Computed values

| formula | space group | theory | DOS within ~0.4 eV of E$_F$ [states/eV per atom] |
|---|---|---|---|
| 1T-TiLiS$_2$ | P-3m1 | DFT (PBEsol) | 0.446 |